{"compound": "periclase (MgO)", "system": "Ba substitutional on Mg (BaMg), electrically neutral", "method": "r2SCAN", "Ba displacement from the ideal lattice site [Å]": 0.00}
{"compound": "Si(100)-(2×1), with one H on each dimer atom", "system": "reaction Si-H* + AlMe2Cl → Si-AlMeCl* + CH4 (ligand exchange on a hydrogen-ended surface), 1.18 nm² cell", "method": "HSE06-D3(BJ)//r2SCAN+rVV10", "remark": "its k-points omit Γ, so the gap may be too wide", "calculated thin-slab band gap with surface states for the starting surface [eV]": 2.12, "top of the slab's occupied states referenced to vacuum before the step [eV]": -5.50, "slab LUMO energy relative to vacuum before the reaction step [eV]": -3.38, "calculated band gap of the thin slab at the transition state (surface states included) [eV]": 2.13, "calculated thin-slab band gap including surface states after the reaction and removal of any gaseous product [eV]": 2.13, "top of the slab's occupied states referenced to vacuum after the step once any gaseous product has left [eV]": -5.46}
{"compound": "wurtzite Al0.75Sc0.25N with B on 8.33% of the cation sites", "system": "(0001) film at 0% biaxial strain, one quasi-random Al32Sc12B4N48 cell", "method": "r2SCAN", "remark": "not checked against measurements", "open-circuit longitudinal sound velocity along the c axis [km/s]": 9.37}
{"compound": "the reaction Rh(cod)(Cp)* → Rh(Cp)* + cod* on Rh(111)", "system": "cod: 1,5-cyclooctadiene", "method": "optB88-vdW//rev-vdW-DF2", "remark": "this method puts whole depositions too far uphill", "ΔE of reaction with adsorbates at infinite separation [eV]": -1.22}
{"compound": "gas-phase reaction Ga(iPr-fmd) → Ga + iPr-fmd", "system": "iPr-fmd: N,N'-diisopropylformamidinato", "method": "PBE0-D3(BJ)", "remark": "not checked against measurements", "BDE at 298 K [kJ/mol]": 344.3, "reaction entropy ΔS_r (298 K, 1 bar) [J/(mol K)]": 134}
{"compound": "gas-phase reaction AsH3 + HF → AsH2F + H2", "method": "transition-state theory on CCSD(T)//PBE0-D3(BJ)", "remark": "not checked against measurements; the barrier from the reactants' complex may be much higher", "log10 of the pseudo-first-order rate constant in s⁻¹ at 100 Pa of co-reactant and 200 °C": -22.9, "log10 of the pseudo-first-order rate constant in s⁻¹ at 100 Pa of co-reactant and 300 °C": -18.2, "log10 of the pseudo-first-order rate constant in s⁻¹ at 100 Pa of co-reactant and 400 °C": -14.8}
{"compound": "the reaction Al(C2H5)(Cp)* → Al(Cp)* + C2H5* on Al-terminated γ-TiAl(110)", "method": "harmonic transition-state theory on RPBE//rev-vdW-DF2", "remark": "the saddle has no imaginary mode on a rigid slab", "base-10 logarithm of the forward reaction rate constant in s⁻¹ at 200 °C": 12.2, "base-10 logarithm of the forward reaction rate constant in s⁻¹ at 300 °C": 12.3, "base-10 logarithm of the forward reaction rate constant in s⁻¹ at 400 °C": 12.3, "log10 of the reverse rate coefficient in s⁻¹ per surface site at 300 °C, for unit coverages of the reacting species": 8.6}
{"compound": "polar orthorhombic (Pca21) HfO2", "system": "(011) film at -1% biaxial strain, single domain, axis 1 the long one and 3 along the polarization as counted from fluorite", "method": "PBEsol", "remark": "not checked against measurements", "piezoelectric modulus e33 [C/m2]": -1.32, "piezoelectric modulus e31 [C/m2]": -1.20, "piezoelectric modulus e32 [C/m2]": -1.30, "piezoelectric modulus e15 [C/m2]": -0.12, "piezoelectric modulus e24 [C/m2]": 0.75}
{"compound": "Li2Rh3B2", "space_group": "Pbam", "system": "r2SCAN structure, axes c < a < b", "method": "HSE06 + Boltzmann transport with a constant mean free path", "remark": "not checked against measurements", "transverse ordinary magnetoresistance Δρ/ρ_0 (three-axis mean, B × mean free path = 100 T·nm) [%]": 1.1, "transverse ordinary magnetoresistance Δρ/ρ_0 (three-axis mean, B × mean free path = 1000 T·nm) [%]": 30, "longitudinal orbital magnetoresistance Δρ/ρ at Bℓ = 100 T nm, averaged over three axes [%]": 0.34, "longitudinal orbital magnetoresistance Δρ/ρ at Bℓ = 1000 T nm, averaged over three axes [%]": 9.0}
{"compound": "the gas-phase dissociative electron attachment e⁻ + TeI2 → TeI⁻ + I", "method": "PBE0-D3(BJ)//ωB97X-D3(BJ)", "remark": "not checked against measurements", "thermochemical threshold at 0 K [eV]": -0.72}
{"compound": "gas-phase dissociative electron attachment e⁻ + EtOH → CH2CH2OH + H⁻", "system": "parent molecule: ethanol", "method": "ωB97M-V//ωB97X-D3(BJ)", "remark": "not checked against measurements", "thermochemical threshold at 0 K [eV]": 3.55}
{"compound": "methylated a-SiO2 representing SiOCH, with surface densities of 2.8 nm⁻² for Si-CH3 and 1.4 nm⁻² for OH", "system": "reaction MoOF4 → MoOF3* + F* (opening one of the surface's Si-O bonds), 1.45 nm² surface unit cell, gas-phase pressure of 10 Pa", "method": "transition-state theory on ωB97M-V//r2SCAN+rVV10", "remark": "r2SCAN+rVV10 missed its lab check on sticking probabilities; a higher saddle may lie on the way; one patch of a glass that a learned potential made; the product can fall back, so it assumes a further step that takes 1 s; the slab may have a lower form; with estimated vibrations", "log10 of net reaction events per site per second at 150 °C, disregarding competing reactions": -12.5, "log10 of net reaction events per site per second at 250 °C, disregarding competing reactions": -12.7, "log10 of net reaction events per site per second at 350 °C, disregarding competing reactions": -12.9, "log10 of net reaction events per site per second at 450 °C, disregarding competing reactions": -13.0}